First-principles data

1. LaPt3Ga2 (space group P6/mmm): r2SCAN shear modulus 73 GPa, E 190 GPa
2. spinel GeNi2O4: r²SCAN+U+rVV10 αV/3 (r2SCAN+U, full QHA, 300 K) 5.8 ppm/°C, proportion of the positive part of the thermal expansion coefficient α at 300 K cancelled by phonons with Grüneisen parameter γ < 0, from r2SCAN with a Hubbard U correction 0.00 %
3. In2Hf4N3 (space group P-3m1): r2SCAN net spin moment 0.00 μB/atom
4. cubic perovskite O3SrTa (space group Pm-3m), interstitial B: r2SCAN binding energy for single-B insertion -2.41 eV, volume change on inserting one B atom 4.1 Å^3, change in total magnetic moment of the cell on adding one B atom 0.00 μB